Calculated properties

According to r2SCAN meta-GGA, NaCu2F6 (C2/m) has a calculated band gap of 0.21 eV.
According to r2SCAN meta-GGA, Na4CuIn3O8 (C2/m) has a mean Bader charge (Na) of 0.87 e, a mean Bader charge (Cu) of 1.27 e, a mean Bader charge (In) of 1.88 e and a mean Bader charge (O) of -1.30 e.
At the r2SCAN+rVV10 level, Cs2Pd2UTe4 (C2/m) shows a volume of 32.6 Å³/atom.
At the r2SCAN meta-GGA level, Zr6Zn5Al (Immm) shows a field gradient Vzz (Al) of -0.16 ×10²¹ V/m², a field gradient's asymmetry (Al) of 0.58, a quadrupole coupling size (Al) of 0.585 MHz and a highest NQR line (Al) of 0.166 MHz.
According to r2SCAN meta-GGA, Sc2CoAu (P4/mmm) has a log moment slope with log volume of 1.19 and a hydrostatic bulk modulus of 109 GPa.
According to r2SCAN meta-GGA, Sr3Zn2Si2 (C2/m) has a calculated band gap of 0.00 eV.
At the r2SCAN meta-GGA level, Pd6In2Te (P-62m) shows a resistivity times mean free path along worst axis of 23.2 ×10⁻¹⁶ Ω m².
According to HSE06 hybrid DFT, Mg(OH)F (P212121) has a calculated band gap of 7.70 eV.
According to r2SCAN meta-GGA, HfRh5 (Cmmm) has a bulk modulus of 249 GPa.
According to r2SCAN meta-GGA, Mg3RhPd (Cmcm) has a field gradient Vzz (Rh) of 0.53 ×10²¹ V/m², a field gradient's asymmetry (Rh) of 0.47, a field gradient Vzz (Pd) of 1.71 ×10²¹ V/m², a field gradient's asymmetry (Pd) of 0.17, a quadrupole coupling size (Pd) of 27.4 MHz and a highest NQR line (Pd) of 8.16 MHz.
According to r2SCAN+rVV10, NiSeS (P3m1) has a field gradient Vzz (S) of 2.08 ×10²¹ V/m², a field gradient's asymmetry (S) of 0.00, a quadrupole coupling size (S) of 3.50 MHz and a highest NQR line (S) of 1.75 MHz.
According to r2SCAN meta-GGA, UIrGa (P-62m) has a plasma frequency of 0.92 eV, a rms Fermi velocity of 1.16 ×10⁵ m/s, a resistivity times mean free path of 77.2 ×10⁻¹⁶ Ω m², a lowest plasma frequency of 0.88 eV, a highest plasma frequency of 1.00 eV and a resistivity times mean free path along best axis of 59.4 ×10⁻¹⁶ Ω m².
At the r2SCAN+rVV10 level, K2GeI2Cl2 (I4/mmm) shows an electrons per atom (filled shells, K 3p) of 6.0, a band centre from the valence band top (filled shells, K 3p) of -13.88 eV, an electrons per atom (filled shells, Ge 4s) of 1.9, a band centre from the valence band top (filled shells, Ge 4s) of -6.82 eV, an electrons per atom (filled shells, Ge 4p) of 1.7 and an electrons per atom (filled shells, I 5p) of 5.5.
At the r2SCAN+rVV10 level, C14H12CuN8S2 (C2/c) shows a bulk over shear modulus of 2.69, a longitudinal sound speed of 3.74 km/s, a transverse sound speed of 1.86 km/s, a mean sound speed of 2.09 km/s, a Debye temperature of 283 K and a minimum lattice thermal conductivity of 0.86 W/(m K).
According to r2SCAN meta-GGA, NiPt3 (P63/mmc) has a nearest neighbours (Pt–Pt) of 2.69 Å and a nearest neighbours (Ni–Pt) of 2.71 Å.
At the r2SCAN meta-GGA level, Ca5Au6In (Immm) shows a states at the Fermi level of 0.50 per eV per atom.
At the r2SCAN meta-GGA level, LaNiAl (Pnma) shows a permittivity at 633 nm (ε1) of -0.75 and a permittivity at 633 nm (ε2) of 21.
At the r2SCAN meta-GGA level, MnFeSe2 (P-4m2) shows a Curie Weiss temperature of -1690 K.
At the r2SCAN shifted to the HSE06 gap level, PbLuCuSe3 (Cmcm) shows a refractive index at 589 nm (along a) of 3.72, a refractive index at 589 nm (along b) of 3.49 and a refractive index at 589 nm (along c) of 3.50.
At the r2SCAN+U level, LuFePoO6 (P-31c) shows a mean Bader charge (Lu) of 2.31 e, a mean Bader charge (Fe) of 1.94 e, a mean Bader charge (Po) of 3.02 e and a mean Bader charge (O) of -1.21 e.
At the r2SCAN meta-GGA level, LaPt6Ga4 (P-6m2) shows a field gradient Vzz (La) of -8.47 ×10²¹ V/m², a field gradient's asymmetry (La) of 0.00, a quadrupole coupling size (La) of 42.2 MHz and a highest NQR line (La) of 9.05 MHz.
At the r2SCAN+U level, MnCO3 (Pnma) shows a mean electron mass of 1.80 m_e.
At the r2SCAN meta-GGA level, Zr2W4Zn3C3 (C2/c) shows a states at the Fermi level per eV per atom of its element (Zr 4d) of 0.50, a states at the Fermi level per eV per atom of its element (W 5d) of 0.68, a states at the Fermi level per eV per atom of its element (Zn 3d) of 0.018 and a states at the Fermi level per eV per atom of its element (C 2p) of 0.086.
According to r2SCAN+rVV10, Cs2TlYBr6 (P21/c) has a hole mass (at 7° from a) of 1.1 m_e, a hole mass (at 7° from the normal to the ab plane) of 1.4 m_e and a hole mass (along b) of 2.1 m_e.
At the r2SCAN meta-GGA level, Pd2Au6Ga (P-1) shows a permittivity at 633 nm (ε1) of -7.4 and a permittivity at 633 nm (ε2) of 12.
According to r2SCAN meta-GGA, TaFeIrGa (F-43m) has a mean Bader charge (Ta) of 1.35 e, a mean Bader charge (Fe) of -0.06 e, a mean Bader charge (Ir) of -1.64 e and a mean Bader charge (Ga) of 0.35 e.
At the r2SCAN meta-GGA level, Y6VBi2 (P-62m) shows a mean field temperature of 876 K, a Curie Weiss temperature of 876 K and a magnon bandwidth of 272 meV.
At the r2SCAN meta-GGA level, VPd9Sn2 (P4/mmm) shows a field gradient Vzz (V) of -1.98 ×10²¹ V/m², a field gradient's asymmetry (V) of 0.00, a quadrupole coupling size (V) of 2.49 MHz, a highest NQR line (V) of 0.534 MHz, a field gradient Vzz (Sn) of 0.60 ×10²¹ V/m² and a field gradient's asymmetry (Sn) of 0.00.
According to r2SCAN meta-GGA, ThHg3 (P63/mmc) (remark: metallic, and in good metals electrons carry most of the heat) has a bulk over shear modulus of 3.92, a longitudinal sound speed of 2.80 km/s, a transverse sound speed of 1.22 km/s, a mean sound speed of 1.38 km/s, a Debye temperature of 141 K and a minimum lattice thermal conductivity of 0.34 W/(m K).
According to r2SCAN meta-GGA, Ba5Au2 (C2/c) has a plasma frequency of 1.53 eV, a rms Fermi velocity of 1.95 ×10⁵ m/s, a resistivity times mean free path of 44.7 ×10⁻¹⁶ Ω m², a lowest plasma frequency of 1.47 eV, a highest plasma frequency of 1.60 eV and a resistivity times mean free path along best axis of 41.0 ×10⁻¹⁶ Ω m².
At the HSE06 hybrid DFT level, BaAgAuGeS4 (C2) shows a calculated least direct gap of 1.50 eV, a calculated band gap with spin-orbit coupling of 1.48 eV and a calculated least direct gap with spin-orbit coupling of 1.48 eV.
At the r2SCAN meta-GGA level, Mg3IrAl3Ge2 (P-62m) shows an interband ε2 (0.5 eV) of 8.1, an interband ε2 (0.75 eV) of 8.4, an interband ε2 (1 eV) of 18, an interband ε2 (1.25 eV) of 20, an interband ε2 (1.5 eV) of 13 and an interband ε2 (2 eV) of 18.